According to r²SCAN+rVV10, the reaction MoO2Cl2 → MoO2Cl* + Cl* at a full inhibitor layer of acetylacetone (enol) (bound by Hacac → C5H7O2* + ½ H2; 3.4 per nm²), less one molecule per cell, on bare TiN(100) (1.78 nm² cell) (remark: not checked against measurements; its electronic state is in doubt; the top may be a constrained point on the way into the layer) has a transition-state energy relative to the separated reactants of -1.09 eV and an increase in TS energy caused by the inhibitor, relative to the uninhibited surface, each at its best site of 2.86 eV.
According to ωB97M-V//r²SCAN+rVV10, the reaction O-H* + HfCp2Me2 → O-Hf(C5H5)2Me* + CH4 (HfCp2Me2 = bis(cyclopentadienyl)dimethylhafnium) at a full inhibitor layer of butanethiol (bound by BuSH + OH* → C4H9S* + H2O; 3.3 per nm²) on amorphous HfO2 with 6.7 OH per nm² (1.19 nm² cell) (remark: not checked against measurements; a spectator ligand has slipped on or left its metal; a surface atom is drawn up, over an unknown barrier; an unconfirmed saddle; one patch of a glass that a learned potential made) has a transition-state energy relative to the separated reactants of 1.85 eV, an activation energy Ea referenced to the adsorbed state of 2.72 eV and an increase in TS energy caused by the inhibitor, relative to the uninhibited surface, each at its best site of 2.18 eV.
At the optB88-vdW//r²SCAN+rVV10 level, the reaction Mo(PhEt)2 → C16H19Mo* + H* (by C-H scission; Mo(PhEt)2 = bis(ethylbenzene)molybdenum) at a full inhibitor layer of (dimethylamino)trimethylsilane (bound by SiMe3(NMe2) → SiC5H14N* + ½ H2; 2.0 per nm²) on clean Mo(110) (surface cell area 1.54 nm²) (remark: not checked against measurements; a structure isn't fully relaxed; an unconfirmed saddle) shows a transition-state energy relative to the separated reactants of 0.57 eV and an increase in TS energy caused by the inhibitor, relative to the uninhibited surface, each at its best site of 3.44 eV.
According to rev-vdW-DF2//r²SCAN+rVV10, the reaction HfI4 → HfI4* (between the inhibitors) at a full inhibitor layer of acetylacetone (enol) (bound by Hacac → C5H7O2* + ½ H2; 2.7 per nm²) on clean Cu(111) (surface cell area 1.48 nm²) (remark: not checked against measurements; the inhibitors move aside, over an unknown barrier; the top may be a constrained point on the way into the layer) has a transition-state energy relative to the separated reactants of -0.16 eV and an activation energy Ea referenced to the adsorbed state of 0.28 eV.
At the rev-vdW-DF2//r²SCAN+rVV10 level, the reaction Ta(NtBu)(NMe2)3 → TaC10H27N4* (in which the surface's N-Si bond parts; Ta(NtBu)(NMe2)3 = (tert-butylimido)tris(dimethylamido)tantalum) on non-crystalline Si₃N₄ with 4.3 surface NH₂ and 4.3 surface NH per square nanometer (surface cell area 1.16 nm²) (remark: r2SCAN+rVV10 missed its lab check on barriers; its edge-sharing tetrahedra may be unusually reactive; one patch of a glass that a learned potential made; the slab has a lower form) shows a transition-state energy relative to the separated reactants of 0.27 eV.
According to rev-vdW-DF2//r²SCAN+rVV10, the reaction HfCp(NMe2)3 → C11H22HfN3* + H* (by C-H scission; HfCp(NMe2)3 = (cyclopentadienyl)tris(dimethylamido)hafnium) at a full inhibitor layer of pyrrole (bound by pyrrole → C4H4N* + ½ H2; 4.7 per nm²), less one molecule per cell, on clean W(110) (surface cell area 1.48 nm²) (remark: not checked against measurements) has a transition-state energy relative to the separated reactants of -0.04 eV, an activation energy Ea referenced to the adsorbed state of 0.93 eV and an increase in TS energy caused by the inhibitor, relative to the uninhibited surface, each at its best site of 2.62 eV.
According to rev-vdW-DF2//r²SCAN+rVV10, the reaction Ru(tmm)(CO)3 → Ru(tmm)(CO)2* + CO* (Ru(tmm)(CO)3 = tricarbonyl(trimethylenemethane)ruthenium) at a full inhibitor layer of acetic acid (bound by AcOH → C2H3O2* + ½ H2; 6.8 per nm²) on clean Co(0001) (surface cell area 1.47 nm²) (remark: not checked against measurements; a structure isn't fully relaxed; a surface atom is drawn up, over an unknown barrier; from a constrained structure, not a true saddle; the inhibitors move aside, over an unknown barrier) has a transition-state energy relative to the separated reactants of 3.12 eV, an activation energy Ea referenced to the adsorbed state of 3.53 eV and an increase in TS energy caused by the inhibitor, relative to the uninhibited surface, each at its best site of 5.52 eV.
At the optB88-vdW//r²SCAN+rVV10 level, the reaction Ru(tmm)(CO)3 → C7H5O3Ru* + H* (by C-H scission; Ru(tmm)(CO)3 = tricarbonyl(trimethylenemethane)ruthenium) at a full inhibitor layer of acetic acid (bound by AcOH → C2H3O2* + ½ H2; 7.6 per nm²), less one molecule per cell, on clean Ru(0001) (surface cell area 1.57 nm²) (remark: not checked against measurements) shows a transition-state energy relative to the separated reactants of 1.74 eV, an activation energy Ea referenced to the adsorbed state of 2.32 eV, an increase in TS energy caused by the inhibitor, relative to the uninhibited surface, each at its best site of 4.46 eV and a reaction energy with the products still adsorbed, referenced to the separated reactants of 1.35 eV.
According to rev-vdW-DF2//r²SCAN+rVV10, the reaction O-[C4H12NSi]* + MoO2Cl2 → O-MoOCl2(O[C4H12NSi])* at a full inhibitor layer of bis(dimethylamino)dimethylsilane (bound by SiMe2(NMe2)2 + H* → SiC4H12N* + C2H7N; 3.1 per nm²) on amorphous Ta2O5 with 4.7 OH per nm² (1.27 nm² cell) (remark: not checked against measurements; one patch of a glass that a learned potential made; the slab has a lower form) has a transition-state energy relative to the separated reactants of 1.53 eV, an activation energy Ea referenced to the adsorbed state of 2.25 eV and a reaction energy with the products still adsorbed, referenced to the separated reactants of 0.11 eV.
According to HSE06-D3(BJ)//r²SCAN+rVV10, the reaction [C8H17S]* + MoO2Cl2 → Cl* + [C8H17S]MoO2Cl at a full inhibitor layer of 1-octanethiol (bound by OctSH + OH* → C8H17S* + H2O; 4.5 per nm²), less one molecule per cell, on amorphous Al₂O₃ with 7.2 OH/nm² (surface cell area 1.11 nm²) (remark: not checked against measurements; from a constrained structure, not a true saddle; one patch of a glass that a learned potential made; the slab has a lower form; the true top may be higher) has a transition-state energy relative to the separated reactants of -0.69 eV and an activation energy Ea referenced to the adsorbed state of 0.64 eV.
According to PBE0-D3(BJ) on r²SCAN+rVV10 geometries, the reaction Si-H + NH3 → Si-NH2 + H2 of one molecule with one Si-H bond in a-SiCN:H (21 at.% H, Si₄₆N₃₂C₂₆H₂₈) (lowest among the bonds of this kind examined) (remark: barely checked against measurements; the glass is a bond-switching model; this glass's gap and easiest reactions may be those of defects; probably about 0.2 eV too low, to judge by coupled cluster on molecules) has a transition-state energy relative to the gas-phase molecule and pristine glass of 0.47 eV.
At the optB88-vdW//r²SCAN+rVV10 level, the reaction O-H* + HfCpCl3 → O-Hf(C5H5)Cl2* + HCl (HfCpCl3 = trichloro(cyclopentadienyl)hafnium) at a full inhibitor layer of (dimethylamino)trimethylsilane (bound by SiMe3(NMe2) + H* → SiC3H9* + C2H7N; 2.8 per nm²) on amorphous SiO₂ with 4.1 OH/nm² (surface cell area 1.45 nm²) (remark: not checked against measurements; one patch of a glass that a learned potential made; the slab has a lower form) shows a transition-state energy relative to the separated reactants of 1.41 eV, an activation energy Ea referenced to the adsorbed state of 2.17 eV, an increase in TS energy caused by the inhibitor, relative to the uninhibited surface, each at its best site of 1.95 eV, a reaction energy with the products still adsorbed, referenced to the separated reactants of 0.98 eV and an overall reaction energy, separated reactants to separated products of 0.79 eV.
At the r²SCAN on r²SCAN+rVV10 geometries level, the reaction Si-N + H2 → Si-H + H-N of one molecule with one Si-N bond in amorphous Si2N2O (at one 1.75 Å bond picked as typical, with the attacked Si bonded to 1 O and 3 N, and the leaving N to 3 Si at angles of 119° and 132° to the bond) (remark: barely checked against measurements; a learned potential made the glass; other bonds change too; probably about 0.2 eV too low, to judge by coupled cluster on molecules; the highest of 2 saddles) shows a transition-state energy relative to the gas-phase molecule and pristine glass of 2.99 eV and an activation energy Ea from the lowest-energy pre-reaction state at the bond of 2.42 eV.
According to r²SCAN+rVV10, the reaction Si-O + NH3 → Si-NH2 + H-O of one molecule with one Si-O bond in carbon-doped oxide (SiCOH) with two CH3 for every three Si (amorphous Si₂₇C₁₈O₄₅H₅₄ model) (at one Si–O–Si linkage of 130°, 1.64 Å breaking bond selected for a low-energy saddle point, target Si bonded to 3 O and 1 C, leaving O to 2 Si) (remark: barely checked against measurements; the glass is a bond-switching model; probably about 0.2 eV too low, to judge by coupled cluster on molecules) has a transition-state energy relative to the gas-phase molecule and pristine glass of 0.97 eV and an activation energy Ea from the lowest-energy pre-reaction state at the bond of 1.23 eV.
According to r²SCAN+rVV10, the reaction Si-O + H2O → Si-OH + H-O of one molecule with one Si-O bond in amorphous HfSiO4 (at one 1.62 Å bond picked as typical, with the attacked Si bonded to 4 O, and the leaving O to 2 Si at an angle of 140° to the bond) (remark: barely checked against measurements; a learned potential made the glass; probably about 0.2 eV too low, to judge by coupled cluster on molecules; the search is unsure in glasses with a metal; the highest of 2 saddles) has a transition-state energy relative to the gas-phase molecule and pristine glass of 1.46 eV.
At the r²SCAN on r²SCAN+rVV10 geometries level, the reaction Si-O + HF → Si-F + H-O of one molecule with one Si-O bond in PSG with a cation fraction P/(P + Si) of 1/9 (model Si₃₂P₄O₇₄) (average of 3 typical bonds) (remark: barely checked against measurements; the glass is a bond-switching model; probably about 0.2 eV too low, to judge by coupled cluster on molecules; at some sites a higher saddle may lie on the way) shows a transition-state energy relative to the gas-phase molecule and pristine glass of 1.31 eV and an activation energy Ea from the lowest-energy pre-reaction state at the bond of 1.70 eV.
At the r²SCAN+rVV10 level, the reaction N-H* + MoOF4 → N-MoF4(OH)* on AlN(0001) slab in which three of every four top aluminum atoms carry NH₂ and the fourth carries NH₃ (surface cell area 1.00 nm²) (remark: this method missed its lab check on barriers; a lower path may exist; other bonds change too; the polar slab has an unscreened field) shows a transition-state energy relative to the separated reactants of -0.34 eV.
At the optB88-vdW//r²SCAN+rVV10 level, the reaction O-H* + Ru(tmm)(CO)3 → O-Ru(CO)3(tmm·H)* (Ru(tmm)(CO)3 = tricarbonyl(trimethylenemethane)ruthenium) at a full inhibitor layer of butanethiol (bound by BuSH + OH* → C4H9S* + H2O; 3.0 per nm²), less one molecule per cell, on hydroxylated m-ZrO₂(-111) slab carrying 4.5 bridging OH per nm² (surface cell area 1.33 nm²) (remark: not checked against measurements; an unconfirmed saddle) shows a transition-state energy relative to the separated reactants of 0.39 eV, an activation energy Ea referenced to the adsorbed state of 1.53 eV and an increase in TS energy caused by the inhibitor, relative to the uninhibited surface, each at its best site of 0.27 eV.
According to PBE0-D3(BJ) on r²SCAN+rVV10 geometries, the reaction Si-C + HF → Si-F + H-C of one molecule with one Si-C bond in hydrogenated amorphous silicon carbide (SiC:H) with 42% H (modelled as Si40C44H60) (mean over 3 typical bonds) (remark: barely checked against measurements; the glass is a bond-switching model; probably about 0.2 eV too low, to judge by coupled cluster on molecules; at some sites a higher saddle may lie on the way) has a transition-state energy relative to the gas-phase molecule and pristine glass of 2.08 eV and an activation energy Ea from the lowest-energy pre-reaction state at the bond of 2.01 eV.
At the rev-vdW-DF2//r²SCAN+rVV10 level, the reaction C2H2(g) → C2H2* (addition to dangling bonds; one C atom bonds to each site) at two neighbouring top atoms (bare C and bare C) on diamond (111) face with all other surface sites capped by H atoms (0.88 nm² supercell) (remark: r2SCAN+rVV10 missed its lab check on barriers; a spin crossing wasn't calculated; a structure isn't fully relaxed; its electronic state is in doubt) shows a transition-state energy relative to the separated reactants of -0.32 eV.